Task: estimate the HSE06-D3(BJ)//r2SCAN+rVV10 result for the reaction N-H* + SiMe2(nBu)(NMe2) → N-SiMe2(nBu)* + HNMe2 (SiMe2(nBu)(NMe2) = butyl(dimethylamino)dimethylsilane) on non-crystalline Si₃N₄ with 4.3 surface NH₂ and 4.3 surface NH per square nanometer (2.33 nm² supercell) (remark: not checked against measurements; its edge-sharing tetrahedra may be unusually reactive; one patch of a glass that a learned potential made; the slab has a lower form).
Answer: ΔE_rxn (separated reactants → adsorbed products) -1.23 eV, reaction energy between isolated reactants and isolated products -0.76 eV and ΔE_des (gaseous product) 0.48 eV

Task: estimate the HSE06-D3(BJ)//r2SCAN+rVV10 with a ωB97M-V cluster correction result for the etch step (*Si)SiCl3 + *Ge-Cl → *Si-*Ge + SiCl4(g), where the two that stay were already bonded before the step (SiCl4 leaving, with a neighbour's Cl; once the site has reacted with 2 HCl) on 2×1-reconstructed Si₀.₅Ge₀.₅(100) surface, one Cl per dimer atom (1.22 nm² surface cell) (remark: r2SCAN+rVV10 missed its lab check on desorption; includes the strain of a crowded layer; one random arrangement of the alloy).
Answer: ΔE to the separated products 0.71 eV and energy to desorb the gaseous product 0.38 eV

Q: What does RPBE//rev-vdW-DF2 give for the reaction BH2OC(CF3)(CHC(CF3)(O))* → hfac* + BH2* on Ir(211) (hfac: hexafluoroacetylacetonate) (remark: not checked against measurements; a bond is so stretched that an adsorbate may be little more than its pieces)?
A: The ΔrE for separately adsorbed species is -0.25 eV.

Q: What does r2SCAN+rVV10 give for the reaction O-H* + Ru(EtCp)(NC4H4) → O-Ru(NC4H4)* + EtCpH (Ru(EtCp)(NC4H4) = (ethylcyclopentadienyl)(pyrrolyl)ruthenium) on hydroxylated m-ZrO₂(1̄11) with 4.5 bridging OH/nm² (1.33 nm² supercell) (remark: not checked against measurements)?
A: The ΔE_rxn (separated reactants → adsorbed products) is 0.08 eV, the reaction energy between isolated reactants and isolated products is 1.75 eV, the reaction energy including product desorption, relative to the separated reactants, with the surface annealed is 1.10 eV and the ΔE_des (gaseous product) is 1.67 eV.

Task: estimate the optB88-vdW//rev-vdW-DF2 result for the reaction Sc(MeCp)2* + H* → Sc(MeCp)* + MeCpH* on Al/Sc-terminated Al3Sc(111) (MeCpH: 1-methylcyclopentadiene) (remark: this method puts whole depositions too far uphill).
Answer: ΔrE for separately adsorbed species 0.75 eV

Task: estimate the optB88-vdW//rev-vdW-DF2 result for the reaction NH3* → NH2* + H* on Ru(0001) precovered with 1.3 chd per nm² (1.59 nm² cell, chd: 1,3-cyclohexadiene) (remark: not checked against measurements; the search may have missed a lower arrangement of the layer).
Answer: ΔrE for separately adsorbed species -0.17 eV

Task: estimate the optB88-vdW//rev-vdW-DF2 result for Al(CH₃CH(CH₂)CH₃)F₂* → Al(CH₃CH(CH₂)CH₃)F* + F* on the Al/Co-terminated CoAl(110) surface (remark: this method puts whole depositions too far uphill).
Answer: ΔrE for separately adsorbed species 0.68 eV

Task: estimate the r2SCAN+rVV10//rev-vdW-DF2 result for the reaction MoHCp(CO)3* + H* → MoH(CO)3* + CpH* on Mo(110) (remark: this method puts whole depositions too far uphill).
Answer: ΔrE for separately adsorbed species 0.38 eV

Task: estimate the r2SCAN+rVV10//rev-vdW-DF2 result for Rh(CH₂CHCH₂)₃* + H* -> Rh(CH₂CHCH₂)₂* + CH₃CHCH₂* on Al/Rh-terminated RhAl (110) (remark: this method puts whole depositions too far uphill).
Answer: ΔrE for separately adsorbed species -2.47 eV

Task: estimate the r2SCAN+rVV10 result for the reaction O-H* + MoF6 → O-MoF5* + HF (with that O pulled off the surface in the product's settled form) on amorphous TiO₂ with 4.1 OH per 100 Å² of surface (1.46 nm² supercell) (remark: not checked against measurements; one patch of a glass that a learned potential made).
Answer: ΔE_rxn (separated reactants → adsorbed products) -0.42 eV, reaction energy between isolated reactants and isolated products 0.04 eV, reaction energy including product desorption, relative to the separated reactants, with the surface annealed -0.77 eV and ΔE_des (gaseous product) 0.47 eV

Task: estimate the RPBE//rev-vdW-DF2 result for CH₃CH* + O* → CH₃C* + OH* on Co(0001) (remark: not checked against measurements).
Answer: ΔrE for separately adsorbed species -0.29 eV

Q: What does optB88-vdW//rev-vdW-DF2 give for the loss of one H atom from adsorbed CHCHCHCHCHO to the Ni(111) surface, leaving CCHCHCHCHO* and H* (remark: not checked against measurements)?
A: The ΔrE for separately adsorbed species is -0.01 eV.

Task: estimate the optB88-vdW//r2SCAN+rVV10 result for the reaction [C2H6N]* + Ru(PhEt)(Et-chd) → [C2H6N]Ru(PhEt)* + Et-chd (Ru(PhEt)(Et-chd) = (1-ethyl-1,4-cyclohexadiene)(ethylbenzene)ruthenium) at a full inhibitor layer of bis(dimethylamino)dimethylsilane (bound by SiMe2(NMe2)2 → SiC4H12N* + C2H6N*; 1.1 per nm²) on bare TiN(100) slab (1.78 nm² supercell) (remark: not checked against measurements; a spectator ligand has slipped on or left its metal).
Answer: reaction energy between isolated reactants and isolated products 0.21 eV

Q: What does optB88-vdW//rev-vdW-DF2 give for the elementary step AlH₂I* + * → AlH₂* + I* on Al₃Ti(110) with Al termination (remark: this method puts whole depositions too far uphill)?
A: The ΔrE for separately adsorbed species is 0.17 eV.

Q: What does r2SCAN+rVV10//rev-vdW-DF2 give for the reaction Ta(N(CH3)2)(NH3)* → Ta(N(CH3)2)(NH2)* + H* on N-terminated ε-TaN(10-11) (remark: this method puts whole depositions too far uphill)?
A: The ΔrE for separately adsorbed species is -1.55 eV.

Task: estimate the optB88-vdW//r2SCAN+rVV10 result for the reaction MoF5* + H2 → MoHF4* + HF on a-Ta₂O₅ (4.7 OH/nm²) bearing O-MoF₅* from O-H* + MoF₆ → O-MoF₅* + HF (1.27 nm² supercell) (remark: not checked against measurements; one patch of a glass that a learned potential made; the precursor's own reaction is doubtful; the slab has a lower form).
Answer: reaction energy between isolated reactants and isolated products 1.20 eV

Q: What does optB88-vdW//rev-vdW-DF2 give for the reaction SiCl3N(CH3)2* → SiCl2N(CH3)2* + Cl* on Si-terminated NiSi2(111) (remark: not checked against measurements)?
A: The ΔrE for separately adsorbed species is -0.82 eV.

Q: What does rev-vdW-DF2//r2SCAN+rVV10 give for the reaction Cl* + H* → HCl(g) (recombinative desorption) at neighbouring atoms of two dimers in one row (Si-Cl and Si-H) on otherwise clean Si(001)-2×1, calculated in a cell of four dimers (1.18 nm² cell) (remark: not checked against measurements)?
A: The reaction energy including product desorption is 2.35 eV.

Q: What does r2SCAN+rVV10//rev-vdW-DF2 give for the surface reaction SiHF₃_ads → SiHF₂_ads + F_ads on CoSi(100), Co/Si termination (remark: not checked against measurements; the slab's lower magnetic state isn't used)?
A: The ΔrE for separately adsorbed species is 0.21 eV.

Q: What does rev-vdW-DF2 give for the reaction NH* + O* → OH* + N* on Si-terminated CoSi2(111) precovered with 5.4 SiCl per nm² (surface cell area 1.12 nm²) (remark: not checked against measurements; the products may have a lower form, or attract)?
A: The ΔrE for separately adsorbed species is 0.61 eV.

Q: What does RPBE//rev-vdW-DF2 give for the reaction Ni(CH3CH(CH3)NC(CH3)NC(CH3)CH3)(iPr-amd)* → Ni(iPr-amd)* + CH3CH(CH3)NC(CH3)NC(CH3)CH3* on Al/Ni-terminated NiAl(110) (iPr-amd: N,N'-diisopropylacetamidinate) (remark: this method puts whole depositions too far uphill)?
A: The ΔrE for separately adsorbed species is -1.12 eV.

Q: What does optB88-vdW//r2SCAN+rVV10 give for the reaction O-H* + SiMe2(nOct)(NMe2) → O-SiMe2(nOct)* + HNMe2 (SiMe2(nOct)(NMe2) = (dimethylamino)dimethyl(octyl)silane) on methylated amorphous SiO2 (a model of SiOCH), with 2.8 Si-CH3 and 1.4 OH per nm² (2.90 nm² cell) (remark: not checked against measurements; one patch of a glass that a learned potential made; the slab may have a lower form)?
A: The ΔE_rxn (separated reactants → adsorbed products) is -1.91 eV, the reaction energy between isolated reactants and isolated products is -1.40 eV and the ΔE_des (gaseous product) is 0.51 eV.

Q: What does RPBE//rev-vdW-DF2 give for the elementary step Si₃H₈* → SiH₃SiH₂SiH₂* + H* on the Ni-terminated (100) surface of δ-Ni₂Si (axes b < a < c) (remark: not checked against measurements; an adsorbate has partly split)?
A: The ΔrE for separately adsorbed species is -0.65 eV.

Q: What does HSE06-D3(BJ)//r2SCAN+rVV10 give for the ligand transfer O* + NbF5 → O-NbF4* + F*, which hands F to a top Ga atom (originally bonded to 3 O) on clean β-Ga₂O₃(010) surface (1.37 nm² surface cell) (remark: not checked against measurements; the surface is metastable, as it has a lower form)?
A: The energy of the product relative to the separated reactants is -4.42 eV.

Task: estimate the rev-vdW-DF2 result for the reaction CH3CH* → CH2CH* + H* on Ru/Si-terminated CsCl-type RuSi(110) (remark: not checked against measurements).
Answer: ΔrE for separately adsorbed species -0.16 eV

Task: estimate the rev-vdW-DF2//r2SCAN+rVV10 result for the reaction Ru(tmm)(CO)3 → Ru(tmm)(CO)2* + CO* (Ru(tmm)(CO)3 = tricarbonyl(trimethylenemethane)ruthenium) at a full inhibitor layer of trimethoxy(propyl)silane (bound by Si(nPr)(OMe)3 → SiC6H15O3* + ½ H2; 1.8 per nm²) on bare Pt(111) slab (1.67 nm² supercell) (remark: not checked against measurements; the inhibitors move aside, over an unknown barrier).
Answer: ΔE_rxn (separated reactants → adsorbed products) -0.38 eV

Task: estimate the r2SCAN+rVV10 result for the reaction [C6H6N]* + Ru(EtCp)2 → EtCp* + [C6H6N]Ru(EtCp) (Ru(EtCp)2 = bis(ethylcyclopentadienyl)ruthenium) at a full inhibitor layer of aniline (bound by aniline + OH* → C6H6N* + H2O; 3.6 per nm²), less one molecule per cell, on native oxide of Co metal (wurtzite CoO(0001) model, 5.7 bridging OH groups per nm²) (1.40 nm² supercell) (remark: not checked against measurements).
Answer: reaction energy between isolated reactants and isolated products 3.15 eV

Q: What does RPBE//rev-vdW-DF2 give for SiH₂N(CH₃)₂* → SiHN(CH₃)₂* + H* on the Si/Ti-terminated C54-TiSi₂(131) surface (lattice parameters a < b < c) (remark: not checked against measurements)?
A: The ΔrE for separately adsorbed species is -0.01 eV.

Task: estimate the r2SCAN+rVV10//rev-vdW-DF2 result for the reaction SiClF2* → SiClF* + F* on Si-terminated MnP-type RhSi(011) (axes b < a < c) (remark: not checked against measurements).
Answer: ΔrE for separately adsorbed species -0.33 eV

Q: What does RPBE//rev-vdW-DF2 give for the surface reaction CH₃N_ads → CH₃_ads + N_ads on IrAl(110), Al/Ir termination (remark: not checked against measurements)?
A: The ΔrE for separately adsorbed species is 0.67 eV.

Q: What does HSE06-D3(BJ)//r2SCAN+rVV10 give for the etch step (*Ge)GeF3 + HF(g) → *GeH + GeF4(g) (HF breaking the last Ge-Ge back bond; once the site has reacted with 2 F2) on germanium (100) surface in the 2×1 reconstruction with one fluorine atom at each end of every dimer (1.28 nm² surface cell) (remark: not checked against measurements; may include the relief of strain in an etched pit; the by-product is still bonded)?
A: The reaction energy from separated reactants to adsorbed products is 0.35 eV and the E_des of the gaseous product is -0.04 eV.

Task: estimate the RPBE//r2SCAN+rVV10 result for the etch step *TiF2 + HF(g) → *TiF2-F + H (on 1 O) (HF splitting its H-F bond; once the site has reacted with 2 HF) on clean TiO₂-terminated (001) surface of tetragonal SrTiO₃ (1.21 nm² surface cell) (remark: not checked against measurements; other bonds change too; the product isn't quite the equation's; the reference surface relaxed to a lower form).
Answer: energy of the product relative to the separated reactants -1.38 eV